With transition-state theory on rev-vdW-DF2//r2SCAN+rVV10, we obtain for the reaction Ru(PhEt)(Et-chd) → C16H21Ru* + H* (by C-H scission; Ru(PhEt)(Et-chd) = (1-ethyl-1,4-cyclohexadiene)(ethylbenzene)ruthenium) on bare Cu(111) (1.48 nm² cell, gas at 10 Pa) (remark: this method missed its lab check on sticking probabilities; a lower path may exist; with estimated vibrations) a lg(k/s⁻¹) for the reaction starting from the adsorbed state, 250 °C of 1.1.

Calculations on tetraisopropoxohafnium adsorbed on a full inhibitor layer of bis(dimethylamino)dimethylsilane (bound by SiMe2(NMe2)2 + H* → SiC4H12N* + C2H7N; 1.7 per nm²) on amorphous HfO$_2$ film surface with an areal OH density of 6.7/nm² (cell footprint 1.19 nm², gas pressure set to 10 Pa) with transition-state theory on HSE06-D3(BJ)//r2SCAN+rVV10 (remark: not checked against measurements; crowded by its periodic images; one patch of a glass that a learned potential made; with estimated vibrations) yield a log10(θ) at adsorption-desorption equilibrium for the intact molecule, 250 °C, reactions ignored of -5.8.

With rev-vdW-DF2//r2SCAN+rVV10, we obtain for the reaction [C11H19O2]* + Mo(CO)6 → [C11H19O2]Mo(CO)5* + CO at a full inhibitor layer of 2,2,6,6-tetramethyl-3,5-heptanedione (enol) (bound by Hthd → C11H19O2* + ½ H2; 1.7 per nm²) on bare TiN(100) (1.78 nm² cell) (remark: not checked against measurements) an energy of the separated products relative to the separated reactants of 1.63 eV.

With HSE06-D3(BJ)//r2SCAN+rVV10, we obtain for TiBr4 adsorbed on a full inhibitor layer of (dimethylamino)trimethylsilane (bound by SiMe3(NMe2) + H* → SiC3H9* + C2H7N; 2.8 per nm²) on amorphous SiO$_2$ film surface with an areal OH density of 4.1/nm² (1.45 nm² of surface per supercell) (remark: not checked against measurements; one patch of a glass that a learned potential made; the slab has a lower form) an energy change on adsorption of the intact molecule (negative if bound) of -0.68 eV.

Calculations on the reaction [C4H9S]* + Mo(cht)(CO)3 → [C4H9S]Mo(cht)(CO)2* + CO (Mo(cht)(CO)3 = tricarbonyl(cycloheptatriene)molybdenum) at a full inhibitor layer of butanethiol (bound by BuSH → C4H9S* + ½ H2; 6.1 per nm²) on bare W(110) (1.48 nm² cell) with optB88-vdW//r2SCAN+rVV10 (remark: not checked against measurements; from a constrained structure, not a true saddle; its electronic state is in doubt) yield a reaction barrier from the adsorbed state of 8.23 eV.

With transition-state theory on rev-vdW-DF2//r2SCAN+rVV10, we obtain for tricarbonyl(trimethylenemethane)ruthenium adsorbed on a full inhibitor layer of p-toluidine (bound by toluidine → C7H8N* + ½ H2; 1.9 per nm²) on bare Ru(0001) (1.57 nm² cell, gas at 10 Pa) (remark: not checked against measurements; it binds more strongly between the inhibitors; rates may be too high at low temperature; with estimated vibrations) a log10(θ) at adsorption-desorption equilibrium for the intact molecule, 250 °C, reactions ignored of -10.3.

With transition-state theory on r2SCAN+rVV10, we obtain for bis(ethylcyclopentadienyl)ruthenium adsorbed on a full inhibitor layer of 3-hexyne (bound by hexyne + H* → C6H11*; 2.7 per nm²), less one molecule per cell, on amorphous WO$_3$ with 4.1 × 10¹⁴ OH/cm² (model of W native oxide) (1.46 nm² of surface per supercell) (remark: not checked against measurements; one patch of a glass that a learned potential made; with estimated vibrations) an Arrhenius parameter E$_a$ of molecular desorption at 250 °C of 0.83 eV, a log10 of the attempt frequency for molecular desorption in s⁻¹ at 250 °C of 18.2, a log10(k$_{des}$/s⁻¹) for molecular desorption at 150 °C of 8.3, a log10(k$_{des}$/s⁻¹) for molecular desorption at 250 °C of 10.2 and a log10(k$_{des}$/s⁻¹) for molecular desorption at 350 °C of 11.5.